[DFT (r2SCAN)] hexagonal RhHf6As2 (P-62m): atomic volume = 19.2 Å3/atom
[r²SCAN+rVV10] KBaPtAs (Pnma): ΔHf = -0.85 eV per atom
[DFT (PBE)] monoclinic LuNa2IO6 (Pc): calculated VBM–CBM gap = 2.41 eV
[DFT (r2SCAN)] tetragonal OsTh4As3 (P4/nmm): total magnetic moment per atom = 0.00 Bohr magnetons per atom
[DFT (r2SCAN)] trigonal SrGeOsO6 (P312): atomic volume = 13.4 Å3/atom
[r²SCAN+U] rhombohedral CrCuF6 (R-3): mass density = 4.24 g cm⁻³
[r²SCAN+rVV10] tetragonal RuFeCa2B2 (P-4m2): ΔHf = -0.24 eV per atom
[hybrid DFT (HSE06)] trigonal In2CaS4 (P-3m1): calculated direct band gap = 1.58 eV [experiment: In2CaS4 (Fd-3m): band gap 1.98 eV]
[DFT (r2SCAN)] CuMn2O4 (C2/c): maximum local magnetic moment = 3.29 Bohr magnetons, saturation magnetization = 0.00 T, min(E_non-FM) − EFM = -9 meV per magnetic atom
[DFT (r2SCAN)] Cs2LiFe(CN)6 (Fm-3m): ΔHf = -0.20 eV per atom
[DFT (r2SCAN)] monoclinic RbBS3 (P2_1/c): mass density = 2.67 g cm⁻³, E_hull (compound itself excluded from the hull) = -1 meV atom⁻¹, cohesive energy = 4.00 eV per atom
[DFT (r2SCAN)] cubic PtCrSb (F-43m): mass density = 10.23 g cm⁻³, E_hull (compound itself excluded from the hull) = 80 meV atom⁻¹, cohesive energy = 4.25 eV per atom, electronic density of states at the Fermi level N(EF) = 0.54 per eV per atom